Density, by material and method

(XeF2)(IF5) (I4/m): calculated: r2SCAN+rVV10 4.38 g/cm³ | experiment: 4.05 g/cm³ (single crystal, X-ray density, X-ray diffraction)
α-B6O: calculated: r²SCAN 2.62 g/cm³; GGA-PBEsol 2.631 g/cm³; r2SCAN+rVV10 2.63 g/cm³; GGA-PBE 2.6 g/cm³ | experiment: 2.601 g/cm³
SrCdBi2 (I4/mmm): calculated: GGA-PBE 8.02 g/cm³; r²SCAN 8.07 g/cm³; r2SCAN+rVV10 8.29 g/cm³ | experiment: 8.35 g/cm³ (SrZnBi2 type, single crystal, X-ray density, X-ray diffraction)
olivine MnPO4: calculated: r2SCAN+U+rVV10 3.7 g/cm³; r2SCAN+U 3.6 g/cm³; r²SCAN 3.62 g/cm³ | experiment: 3.4 g/cm³ (purpurite)
Rb2NaMoF6 (Fm-3m): calculated: GGA-PBEsol 4.22 g/cm³; r2SCAN+U 4.19 g/cm³; GGA-PBE 3.97 g/cm³; r²SCAN 4.21 g/cm³ | experiment: 4.13 g/cm³ (elpasolite, powder)
nchwaningite (Mn2SiO3(OH)2·H2O): calculated: r2SCAN+U+rVV10 3.27 g/cm³ | experiment: 3.2 g/cm³ (nchwaningite); 3.202 g/cm³ (nchwaningite, calculated from X-ray cell)
BI3 (P63/m): calculated: rev-vdW-DF2 4.31 g/cm³; r²SCAN 3.82 g/cm³; HSE06+D3 3.719 g/cm³; r2SCAN+D4 4.09 g/cm³; r2SCAN+rVV10 4.28 g/cm³ | experiment: 3.96 g/cm³ (298 K)
InVO2(SeO3)2 (Pm): calculated: r2SCAN+rVV10 4.6 g/cm³; r²SCAN 4.45 g/cm³ | experiment: 4.498 g/cm³ (calculated from cell, X-ray diffraction)
triple perovskite Ba3NiNb2O9: calculated: r²SCAN 6.54 g/cm³; r2SCAN+U 6.51 g/cm³ | experiment: 6.554 g/cm³ (1:2 ordered hexagonal perovskite, theoretical density from lattice parameters)
Pb2P2Se6 (P21/c): calculated: HSE06+D3 6.38 g/cm³; GGA-PBEsol 6.222 g/cm³; GGA-PBE 5.753 g/cm³; r2SCAN+rVV10 6.06 g/cm³; r²SCAN 5.88 g/cm³ | experiment: 6.14 g/cm³; 6.1 g/cm³ (monoclinic, X-ray)
cubic PbZrO3 (Pm-3m): calculated: PBE0 8.06 g/cm³; r2SCANh 8.05 g/cm³; HSE 8.06 g/cm³; GGA-PBEsol 8.101 g/cm³; r2SCAN+rVV10 8.06 g/cm³; B3LYP 7.84 g/cm³; r²SCAN 7.99 g/cm³; GGA-PBE 7.84 g/cm³ | experiment: 7.9826 g/cm³ (cubic perovskite, 520 K, X-ray density from lattice constant)
Nd3S4 (I-43d): calculated: r²SCAN 5.87 g/cm³; r2SCAN+rVV10 5.94 g/cm³ | experiment: 6.02 g/cm³ (x-ray); 5.91 g/cm³ (pycnometry)